r²SCAN predicts that the C54 TiSi2 (113) twin boundary with Mg substituting for Ti (solute density 2.79 per nm², axis labels chosen so that a < b < c) (remark: the solute changed the boundary's structure) has a closest Mg-Si approach of 2.67 Å, a closest Mg-Ti approach of 2.93 Å, a Bader charge on the magnesium solute of 1.57 e and a change in grain boundary normal expansion with respect to the clean boundary of 0.12 Å.